Crystal; Space group; Theory; Formation energy [eV atom⁻¹]
In2SnTe2; C2/m, monoclinic; r²SCAN+rVV10; -0.18